Computed values

Crystal & Space group & System & Theory & Remark & Result \\
\hline
hydroxylated α-Al2O3(0001), with 15.3 bridging OH per nm² & - & band of the symmetric Mo-F stretch of F bonded to Mo (one mode per cell) at the reacting site after the step O-MoF5* + H2O → O-MoF4(OH)* + HF (earlier: MoF6 binds at O-H and loses F as HF), 1.4 nm² cell & r²SCAN+rVV10 & the product may have lower forms; less sure, as it couples to atoms that were held & proportion of the band due to the named motion 55 % \\
the gas-phase dissociative ionization e⁻ + InCl2(iPr-amd) → InCl2 + iPr-amd⁺ (rearranged) + 2 e⁻ & - & iPr-amd: N,N'-diisopropylacetamidinato & PBE0-D3(BJ)//ωB97X-D3(BJ) & not checked against measurements & thermodynamic threshold energy at 0 K 9.11 eV \\
aqueous Si(SiH$_3$)$_3$–F + H2O reaction (Si–F cleavage, cluster model of Si following a halogen etch) & - & 1 additional explicit water molecule(s), neat water, direct mechanism without adduct & PBE0-D3(BJ)/SMD//B3LYP-D4 & this method missed its lab check; the change with temperature is unreliable & log10 of the Eyring rate constant per bond (s⁻¹) in pure water at 80 °C -2.8; log10 of the Eyring rate constant per bond (s⁻¹) in pure water at 160 °C -1.3 \\
amorphous oxide of In and Ga in the atomic ratio 1:1 & - & Ga atom (bonded to 5 O at 1.85 to 2.07 Å), non-defective cell, melt-quench realization 8 & LAK on r²SCAN geometries & such values missed their lab check; a learned potential made the glass & ⁷¹Ga quadrupole coupling constant (C_Q) -13.1 MHz \\
the reaction CH3OH* → CH3* + OH* on Ru(10-15) precovered with 1.8 (Cp) per nm² & - & 1.69 nm² cell & RPBE//rev-vdW-DF2 & not checked against measurements & Δ$_r$E for separately adsorbed species -1.29 eV \\
amorphous In-Ga-Zn oxide (In:Ga:Zn = 2:3:1) & - & O atom (bonded to 2 In and 2 Ga at 1.92 to 2.26 Å), defect-free, quenched sample 7 & r²SCAN with semicore states & such values missed their lab check; a learned potential made the glass & ¹⁷O QCC (C_Q) -1.17 MHz \\
aqueous [Hf(C9H6NO)(OH)5]²⁻ & - & pentagonal bipyramidal, singlet, ligand bound by 1 phenolic O and 1 ring N; ligand, in any protonation state: 8-hydroxyquinolinate & ωB97M-V/SMD//B3LYP-D4 with no outer waters & - & q$_{IAO}$(Hf) 1.60 e; intrinsic atomic orbital charge on the 8-hydroxyquinolinate ligand -0.55 e; mean IAO partial charge on the OH ligands -0.61 e; IAO partial charge of the most positively charged hydrogen atom 0.372 e \\
hydroxylated wurtzite ZnO(0001) with a bridging OH density of 5.6 × 10¹⁴ cm⁻² & - & surface O atom (bonded to H and Zn, and to Sn of the adsorbate; donating an H bond to O; 0.6 Å above the adsorbate-free surface's top heavy atom) beside the adsorbed product of the step O-H* + Sn(tBu)(NMe2)3 → O-Sn(tBu)(NMe2)2* + HNMe2, adsorbed at an areal density of 0.92/nm² & r²SCAN ΔSCF on r²SCAN+rVV10 geometries & its lab check passed, but had no case like this; the slab has an unscreened polarization field; the slab's own field lowers the top's lines by roughly 0.2 eV against the substrate's; the product may have lower forms & O 1s BE (vs. E$_{vac}$ of the adsorbate-free surface, one-point calibration to experiment) 534.38 eV; binding energy offset of the oxygen 1s photoemission peak from the substrate's own peak 1.11 eV; O 1s initial-state shift vs. the substrate line 0.27 eV \\
clean Ge(001)-2×1 & - & reaction Si2H6(g) → Si2H5* + H* (dissociative adsorption) at neighbouring atoms of two dimers in one row (bare Ge and bare Ge), 2.56 nm² cell & rev-vdW-DF2//r²SCAN+rVV10 & r2SCAN+rVV10 missed its lab check on barriers & E$_a$ from the adsorbed state 0.56 eV; ΔE‡ measured from the infinitely separated reactants 0.09 eV; barrier for the reverse reaction 1.20 eV; overall reaction barrier, maximum energy rise from any state to a subsequent state 0.56 eV \\
SiH$_3$Cl/C54-TiSi$_2$(111) (Si termination, F precoverage 15.4 nm⁻²) & - & A = 1.36 nm² & rev-vdW-DF2 & this method missed its lab check on clean surfaces; the surface itself rearranges; the layer rearranges into a lower form than its reference; a pose with a barely broken bond is lower; an adsorbed state may be short-lived; the layer has a lower arrangement that the search missed; may include a further rebuilding of the surface & change in adsorbate binding energy from the clean surface (positive = weakened, negative = strengthened) 0.02 eV \\
a-InGaZnO (In:Ga:Zn = 1:4:1) & - & O atom (neighbours Ga at 1.88 Å (which has 4 O), Ga at 1.96 Å (5 O), Ga at 2.02 Å (5 O); 2.61 Å from the defect) at an O vacancy (charge +2; the missing O was bonded to 1 In and 2 Ga; nearest metals In at 1.8 Å, Ga at 2.2 Å, Ga at 2.5 Å, In at 3.2 Å and Ga at 3.5 Å), smeared by 1 eV, energy axis anchored to the peak position measured for ZnO & r²SCAN with half a core hole & not checked against measurements; a learned potential made the glass; includes a lasting rearrangement of the glass & cross section at the 1st of 4 maxima in the O K-edge NEXAFS spectrum 1.20 Mb; peak absorption cross section at the oxygen K edge (2nd peak out of 4) 1.09 Mb; photoabsorption cross-section σ at the 3rd of 4 O K-edge peaks 0.92 Mb; σ$_{abs}$ at the 4th of 4 O K-edge maxima 0.74 Mb \\
monoclinic O$_2$Zr & P2$_1$/c, monoclinic & C-for-O substitution paired with a Ti-for-Zr substitution, q = +4, 3-coordinate O site, point group C1 & HSE06 at r²SCAN's lattice & the structure may be metastable in r2SCAN & average distance between the defect C atom and 2 neighboring O atoms 1.274 Å \\